At the GAM level, P substituting for S (site 1 of 3) in a sheet of InAlS3 (1 in 24) (remark: doubtful) shows an electron affinity (EA) of 5.53 eV.

According to LDA, the (10-10) surface plane of caesium hydride in P6_3/mmc, hexagonal (t_film = 18.6 Å) has an electron affinity (EA) of 0.68 eV.

At the MVS level, a two-dimensional structure of NbS2Br2 in C2/m, monoclinic (1L nanosheet) shows an electron affinity (EA) of 4.04 eV.

At the PBEsol level, the (010) surface plane of ScY2N3 in Immm, orthorhombic (t_film = 4.8 Å) shows an electron affinity (EA) of 2.53 eV.

At the HSE06@PBE level, the (001) surface plane of scheelite-type calcium molybdenum oxide (t_film = 11.3 Å) shows an electron affinity (EA) of 3.37 eV.

According to HSE06, the (11-20) surface of InGa3AsSb3 in R3m (10.8 Å film) has an electron affinity (EA) of 3.90 eV.

At the LDA level, a two-dimensional structure of ordered AgBr0.5I0.5 in P6_3mc, hexagonal (thickness of 2 layers) (remark: doubtful) shows an electron affinity (EA) of 5.16 eV.

According to PBEsol, a (11-20) film of RbRuF6 (about 8 Å thick, with Cl for the outermost F) has an electron affinity (EA) of 6.39 eV.

At the HISS level, a (100) thin film of SnFr2I4 (ca. 9 Å thick, in the ordered crystal's own setting, outermost I sites occupied by Br) shows an electron affinity (EA) of 3.08 eV.

According to PBEsol, the (010) surface plane of AgRbH2Br4 in I222, orthorhombic (t_film = 12.1 Å) has an electron affinity (EA) of 2.85 eV.

According to r²SCAN, the (100) surface plane of Bi2RbCsS4 in C2, monoclinic (t_film = 19.6 Å) has an electron affinity (EA) of 2.86 eV.

According to PBEsol, the (101) surface plane of rubidium hexabromotellurate(IV) in I4/m, tetragonal (t_film = 18.6 Å) has an electron affinity (EA) of 4.05 eV.

According to r²SCAN, a sheet of NiSe2 in P-3m1 (1 layer) has an electron affinity (EA) of 4.97 eV.

At the mBEEF level, a (10-10) thin film of RhAgRb2Cl6 (ca. 12 Å thick, in the ordered crystal's own setting, outermost Rb sites occupied by Cs) shows an electron affinity (EA) of 3.25 eV.

At the rVV10 level, a two-dimensional structure of ordered GaTe0.5S0.5 in P6_3mc, hexagonal (1L nanosheet) (remark: doubtful) shows an electron affinity (EA) of 4.23 eV.

At the r²SCAN+rVV10 level, the (11-20) surface plane of CdPb4STe4 in R-3m, rhombohedral (t_film = 6.6 Å) shows an electron affinity (EA) of 4.30 eV.

At the rev-vdW-DF2 level, the (100) surface plane of Zn2CdS3 in Imm2, orthorhombic (t_film = 5.8 Å) shows an electron affinity (EA) of 4.05 eV.

According to r²SCAN, the (110) surface plane of TiNaCs2Cl6 in Fm-3m, cubic (t_film = 14.6 Å) has an electron affinity (EA) of 4.28 eV.

According to HSE06, a two-dimensional structure of TiHf3S3Se5 has an electron affinity (EA) of 5.12 eV.

According to r²SCAN+rVV10, a two-dimensional structure of AlCoCl6 in C2, monoclinic (thickness of 3 layers) has an electron affinity (EA) of 5.52 eV.

According to r²SCAN, the (11-20) surface plane of Zn3CdSe2Te2 in R3m, rhombohedral (t_film = 10.5 Å) has an electron affinity (EA) of 3.73 eV.

According to HSEsol, the (100) surface plane of baddeleyite-type TaNO (t_film = 4.9 Å) has an electron affinity (EA) of 5.35 eV.

At the HSE06 level, the (100) surface of Rb2CuAuCl2Br4 in I4/mmm (3.7 Å film) shows an electron affinity (EA) of 4.92 eV.

According to HSE06, the (010) surface plane of ordered CdSe0.5Te0.5 in Cm, monoclinic (t_film = 11.1 Å) has an electron affinity (EA) of 3.88 eV.

According to r²SCAN+D3(BJ), a two-dimensional structure of Sn2TiZr2Se10 in C2/m, monoclinic (thickness of 2 layers) has an electron affinity (EA) of 5.53 eV.

According to rVV10, a sheet of Bi2S2Se in R-3m (2 layers) has an electron affinity (EA) of 5.59 eV.

According to HSE06, the (110) surface of SrScAgSeTe2 in Cmcm (8.1 Å film) has an electron affinity (EA) of 3.22 eV.

At the HISS level, the (110) surface plane of HgMnK2Cl6 in P-1, triclinic (t_film = 14.4 Å) (remark: not the ground state) shows an electron affinity (EA) of 3.55 eV.

At the TASK level, a two-dimensional structure of Mo2SSeTe2 (remark: doubtful) shows an electron affinity (EA) of 3.66 eV.

At the vdW-DF-cx level, a two-dimensional structure of ordered In0.5Ga0.5Se in P3m1, trigonal (thickness of 2 layers) shows an electron affinity (EA) of 4.73 eV.

At the HISS level, a (001) thin film of cesium tetrahydridoborate (around 14 Å in thickness, indices relative to the ordered structure's axes) shows an electron affinity (EA) of 0.58 eV.

According to N12-SX, a (100) thin film of AgMgRbTe2 (approx. thickness 9 Å, Se instead of the outermost Te) has an electron affinity (EA) of 2.23 eV.